r2SCAN+rVV10 run on Pd20Te7(10-11) on an AlN(10-10) substrate (remark: this method failed a lab check: work of separation) finished: work of separation per unit area = 1.92 J/m^2
r2SCAN run on AuAl2/H-terminated diamond(110) finished: interfacial energy = 0.44 J/m^2
r2SCAN+rVV10 run on HgCdTe2(100) [zincblende (110)] on a CdTe(110) substrate, lattice match 2 finished: work of separation per unit interface area = 0.75 J/m^2, closest approach of atoms across the junction = 2.82 Å, interfacial dipole step Δ_dip = -0.12 eV
r2SCAN+rVV10 run on MnAl(001) on a cubic CdS(100) substrate (remark: this method failed a lab check: work of separation) finished: work of separation per unit area = 2.07 J/m^2
r2SCAN run on YZn12/Si(001) finished: interfacial energy = 1.02 J/m^2
r2SCAN+rVV10 run on cubic LaAlO3(100) on a cubic C(100) substrate finished: d_min (film–substrate) = 1.33 Å
r2SCAN+rVV10 with HSE06 band edges run on ZnSe(110) covered by NaMgF3(010) finished: valence band discontinuity ΔEv (positive if higher in NaMgF3) = -4.45 eV, conduction band discontinuity ΔEc (positive if higher in NaMgF3) = 2.82 eV
r2SCAN+rVV10 run on ScNi2(100) on a ScAlCO(01-12) substrate finished: d_min (film–substrate) = 1.85 Å, interface dipole (ID) = 0.87 eV
HSE06 run on W in place of Ni at the interface of NiSi2(110) on Si(110), 1.59×10¹⁴ per cm² (remark: another sort of site lies lower; a nearly equal site gives another shift; an idealized interface; the same calculation in r2SCAN failed its lab check) finished: ΦBn = 0.44 eV, p-type SBH = 0.71 eV
r2SCAN with hybrid band edges run on amorphous SrTiO3 on GaN (remark: a learned potential made the glass) finished: valence band offset (VBO, barrier for holes) = 0.818 eV; vs lab value: the interface of GaN with SrTiO3: valence band offset 0.1 eV (GaN's edge is the higher, MBE film, XPS)
r2SCAN+rVV10 run on P-4m2 HgCdTe2(112) [zincblende (110)] on P63/mmc BaAgSb(10-12) finished: work of separation per unit area = 0.86 J/m^2, d_min (film–substrate) = 2.63 Å, interface dipole (ID) = 1.09 eV
r2SCAN+rVV10 run on PbCl2(100) on a BaAu2P4(001) substrate finished: d_min (film–substrate) = 2.85 Å
r2SCAN with HSE06 band edges run on crystalline Zr3TaN4 on amorphous ZrO2 with 7 O/nm² between them (remark: a learned potential made the glass; doubtful) finished: p-type Schottky barrier height = 3.694 eV
r2SCAN+rVV10 run on In(110) on a cubic LaAlO3(100) substrate finished: d_min (film–substrate) = 2.20 Å, interface dipole (ID) = 1.31 eV
r2SCAN run on CoSi/ZnO(0001) finished: interfacial energy = 2.59 J/m^2
r2SCAN+rVV10 run on InGaP2(112) [zincblende (110)] on a LaGaO3(100) substrate finished: work of separation per unit area = 1.45 J/m^2, d_min (film–substrate) = 1.96 Å, interface dipole (ID) = 1.39 eV
r2SCAN run on VPt3/CdTe(110) finished: interfacial energy = 0.84 J/m^2
r2SCAN+rVV10 run on LaGaO3(120) (orthorhombic perovskite structure) covered by AgMg(110) (remark: this method failed its lab check) finished: interface separation energy = 1.29 J/m^2, effective work of adhesion min(W_sep, 2γ_metal) = 1.29 J/m^2, contact angle = 80 degrees
r2SCAN with HSE06 band edges run on Be/AlSb(001) (remark: this method failed a lab check: a barrier's change between two contacts on one III–V crystal; this method failed a lab check: a barrier's change between two nitrides or other such compounds on Si or Ge) finished: n-type Schottky barrier height = 0.99 eV, p-type Schottky barrier height = 0.58 eV
r2SCAN+rVV10 with HSE06 band edges run on BaMg2P2(0001) covered by Bi2In4S9(001) finished: valence band discontinuity ΔEv (positive if higher in Bi2In4S9) = -1.65 eV, conduction band discontinuity ΔEc (positive if higher in Bi2In4S9) = -1.11 eV
r2SCAN+rVV10 with HSE06 band edges run on I4/mmm Ba2ZrO4(110) on Pmc21 AlGaN2(100) [wurtzite (11-20)] finished: valence band discontinuity ΔEv (positive if higher in Ba2ZrO4) = -0.78 eV, conduction band discontinuity ΔEc (positive if higher in Ba2ZrO4) = -0.55 eV
r2SCAN+rVV10 run on Fm-3m Xe(100) on P4/nmm AgLaOS(102) finished: work of separation per unit area = 0.20 J/m^2, d_min (film–substrate) = 3.48 Å, interface dipole (ID) = -0.34 eV
r2SCAN+rVV10 run on P-4m2 AlInP2(100) [zincblende (110)] on Pnma CaSnO3(001) finished: work of separation per unit area = 2.06 J/m^2, d_min (film–substrate) = 1.85 Å, interface dipole (ID) = 1.08 eV
r2SCAN+rVV10 run on Fd-3m LaMg2(111) on P63/mmc LaSeF(10-12) finished: d_min (film–substrate) = 2.11 Å, interface dipole (ID) = 0.53 eV
r2SCAN run on YGe on InAs(001) finished: interfacial energy = -0.18 J/m^2
r2SCAN+rVV10 run on Fm-3m Pt(111) on Cm ScAl3N4(010) [wurtzite (11-20)] (remark: this method failed a lab check: work of separation) finished: work of separation per unit area = 2.78 J/m^2
r2SCAN run on F in an interstitial site at the interface between NiSi0.5Ge0.5(010) and the Si0.5Ge0.5(001) substrate, 1.62×10¹⁴/cm² (remark: another sort of site lies lower; a nearly equal site gives another shift; a lone dopant may differ; an idealized interface; this method failed its lab check) finished: segregation energy E_seg from the Si0.5Ge0.5 interior = -1.15 eV, segregation energy E_seg from the NiSi0.5Ge0.5 interior = -2.14 eV, energy of partitioning from Si0.5Ge0.5 into NiSi0.5Ge0.5 = 0.99 eV
r2SCAN+rVV10 run on La2O2Se(01-11) on a LaBr3(10-11) substrate finished: work of separation per unit area = 0.55 J/m^2, d_min (film–substrate) = 2.14 Å, interface dipole (ID) = -0.80 eV
HSE06 run on InAs(100) covered by InP(100), lattice match 4 finished: valence band discontinuity ΔEv (positive if higher in InP) = -0.37 eV
r2SCAN+rVV10 with HSE06 band edges run on Li2CN2(101) covered by CuGaTe2(110) finished: valence band discontinuity ΔEv (positive if higher in CuGaTe2) = 1.23 eV, conduction band discontinuity ΔEc (positive if higher in CuGaTe2) = -2.49 eV
r2SCAN+rVV10 with HSE06 band edges run on TiRu(111)/Na3P(0001) Schottky contact (remark: this method failed a lab check: a barrier's change between two metals on one substrate) finished: n-type Schottky barrier height = -0.38 eV, p-type Schottky barrier height = 1.54 eV
r2SCAN run on amorphous Al2O3 covered by crystalline Hf3AlC4, with 4.5 O/nm² at the interface (remark: a learned potential made the glass; this method failed its lab check) finished: effective work function (EWF) = 3.501 eV